At the the Boltzmann equation for a metal (on r²SCAN's electron-phonon coupling, with PBEsol's spin-orbit correction) level, HfNi4P2 (hafnium nickel phosphide) (space group P42/mnm, #136) shows an electron MFP at 300 K (r²SCAN, incl. SOC correction if any) of 3.0 nm, a phonon contribution to the electrical resistivity at 300 K of 45.57 μΩ·cm, an electrical resistivity of a square nanowire 8 nm wide at 300 K (r2SCAN, with any SOC correction) of 50.3 μΩ·cm, a r2SCAN Drude scattering time τ of electrons at 300 K, including any SOC correction of 9.7 fs, a ratio of worst-direction to best-direction resistivity in r2SCAN, after any SOC correction of 1.26 and a phonon-limited resistivity at 300 K along the most conductive direction (r2SCAN, with any spin-orbit correction) of 39.28 μΩ·cm.
According to phonons alone in r²SCAN, at 300 K, the Cs-Ag-In compound Cs2Ag3In (space group Pmma, #51) has an electron MFP at 300 K (r²SCAN, incl. SOC correction if any) of 20.3 nm and a ρph(300 K) from r2SCAN with any SOC correction of 55.60 μΩ·cm.
At the the Boltzmann equation for a metal (on r²SCAN's electron-phonon coupling, with PBEsol's spin-orbit correction) level, FeB-type HfSi (space group Pnma, #62) shows an electron MFP at 300 K (r²SCAN, incl. SOC correction if any) of 18.2 nm, a phonon contribution to the electrical resistivity at 300 K of 24.23 μΩ·cm, an electrical resistivity of a square nanowire 8 nm wide at 300 K (r2SCAN, with any SOC correction) of 63.6 μΩ·cm, a r2SCAN Drude scattering time τ of electrons at 300 K, including any SOC correction of 35.0 fs, a ratio of worst-direction to best-direction resistivity in r2SCAN, after any SOC correction of 1.28 and a phonon-limited resistivity at 300 K along the most conductive direction (r2SCAN, with any spin-orbit correction) of 21.61 μΩ·cm.
According to the Boltzmann equation for a metal (on r²SCAN's electron-phonon coupling, with PBEsol's spin-orbit correction), Hf2NbC3 (hafnium niobium carbide) (space group P-3m1, #164) has an electron MFP at 300 K (r²SCAN, incl. SOC correction if any) of 5.4 nm, a ρph(300 K) from r2SCAN with any SOC correction of 27.78 μΩ·cm, an electrical resistivity of a square nanowire 8 nm wide at 300 K (r2SCAN, with any SOC correction) of 47.6 μΩ·cm, a τ_Drude(300 K) of 7.71 fs, a ratio of worst-direction to best-direction resistivity in r2SCAN, after any SOC correction of 1.05 and a phonon-limited resistivity at 300 K along the most conductive direction (r2SCAN, with any spin-orbit correction) of 26.93 μΩ·cm.
According to phonons alone in r²SCAN, at 300 K, the La-Cd-Al compound LaCdAl (space group C2/m, #12) has an electron MFP at 300 K (r²SCAN, incl. SOC correction if any) of 6.3 nm and a phonon contribution to the electrical resistivity at 300 K of 59.14 μΩ·cm.
According to the Boltzmann equation for a metal (on r²SCAN's electron-phonon coupling, with PBEsol's spin-orbit correction), the Sc-Ti-Ni-Sn compound ScTiNi2Sn2 (space group R3m, #160) has an electron MFP at 300 K (r²SCAN, incl. SOC correction if any) of 5.3 nm, a ρph(300 K) from r2SCAN with any SOC correction of 50.38 μΩ·cm, an electrical resistivity of a square nanowire 8 nm wide at 300 K (r2SCAN, with any SOC correction) of 64.5 μΩ·cm, a r2SCAN Drude scattering time τ of electrons at 300 K, including any SOC correction of 14.9 fs, a resistivity anisotropy ρ_max/ρ_min of 1.61 and an e-ph-limited resistivity at 300 K, minimised over current direction of 44.02 μΩ·cm.
According to the Boltzmann equation for a metal (on r²SCAN's electron-phonon coupling, with PBEsol's spin-orbit correction), the Pa-Sc-Pd compound PaSc3Pd12 (space group P4/mmm, #123) has an electron MFP at 300 K (r²SCAN, incl. SOC correction if any) of 22.6 nm, a phonon contribution to the electrical resistivity at 300 K of 12.61 μΩ·cm, an electrical resistivity of a square nanowire 8 nm wide at 300 K (r2SCAN, with any SOC correction) of 25.4 μΩ·cm, a r2SCAN Drude scattering time τ of electrons at 300 K, including any SOC correction of 42.0 fs, a ratio of worst-direction to best-direction resistivity in r2SCAN, after any SOC correction of 1.32 and a phonon-limited resistivity at 300 K along the most conductive direction (r2SCAN, with any spin-orbit correction) of 11.59 μΩ·cm.
According to the Boltzmann equation for a metal (on r²SCAN's electron-phonon coupling, with PBEsol's spin-orbit correction), the Zr-In-Pb compound Zr5InPb3 (space group P63/mcm, #193) has an electron MFP at 300 K (r²SCAN, incl. SOC correction if any) of 3.5 nm, a ρph(300 K) from r2SCAN with any SOC correction of 80.05 μΩ·cm, an electrical resistivity of a square nanowire 8 nm wide at 300 K (r2SCAN, with any SOC correction) of 51.5 μΩ·cm, a r2SCAN Drude scattering time τ of electrons at 300 K, including any SOC correction of 10.4 fs, a resistivity anisotropy ρ_max/ρ_min of 3.22 and an e-ph-limited resistivity at 300 K, minimised over current direction of 43.26 μΩ·cm.
At the the Boltzmann equation for a metal (on r²SCAN's electron-phonon coupling, with PBEsol's spin-orbit correction) level, Sn4SbTe7 (space group P-3m1, #164) shows an electron MFP at 300 K (r²SCAN, incl. SOC correction if any) of 2.4 nm, a phonon contribution to the electrical resistivity at 300 K of 166.37 μΩ·cm, an electrical resistivity of a square nanowire 8 nm wide at 300 K (r2SCAN, with any SOC correction) of 142.0 μΩ·cm, a r2SCAN Drude scattering time τ of electrons at 300 K, including any SOC correction of 5.9 fs, a ratio of worst-direction to best-direction resistivity in r2SCAN, after any SOC correction of 2.83 and a phonon-limited resistivity at 300 K along the most conductive direction (r2SCAN, with any spin-orbit correction) of 130.53 μΩ·cm.
At the phonons alone in r²SCAN, at 300 K level, Ti4CuO2 (titanium copper oxide) (space group Cmcm, #63) shows an electron MFP at 300 K (r²SCAN, incl. SOC correction if any) of 2.3 nm and a phonon contribution to the electrical resistivity at 300 K of 74.05 μΩ·cm.
According to phonons alone in r²SCAN, at 300 K, Ti3CN2 (space group Immm) has an electron MFP at 300 K (r²SCAN, incl. SOC correction if any) of 5.7 nm and a phonon contribution to the electrical resistivity at 300 K of 15.33 μΩ·cm.
At the the Boltzmann equation for a metal (on r²SCAN's electron-phonon coupling, with PBEsol's spin-orbit correction) level, Ba2PtIn3 (space group Cm) shows an electron MFP at 300 K (r²SCAN, incl. SOC correction if any) of 8.4 nm, a ρph(300 K) from r2SCAN with any SOC correction of 57.39 μΩ·cm, an electrical resistivity of a square nanowire 8 nm wide at 300 K (r2SCAN, with any SOC correction) of 57.1 μΩ·cm, a r2SCAN Drude scattering time τ of electrons at 300 K, including any SOC correction of 13.8 fs, a resistivity anisotropy ρ_max/ρ_min of 4.20 and an e-ph-limited resistivity at 300 K, minimised over current direction of 36.94 μΩ·cm.